Computed values

LDA run on TaNbN2 [P321], As substituting for N (next to 2 Nb and 3 Ta), 1 in 18 (remark: doubtful: it includes the strain energy of another functional's geometry) finished: substitutional energy = 6.9 eV